- N interstitial at the asymmetric Σ75 (3 4̄ 0)/(2 1̄1 10) grain boundary in fcc Cu (misorientation 52.2°), site 2 of 90, sorted from most to least stable with an ML potential, 1.04 solute atoms nm⁻²: RPBE (remark: not checked against measurements; may depend on the cell's size) solute energy relative to that at its most favourable site in bulk Cu (negative values indicate a segregation tendency) -0.53 eV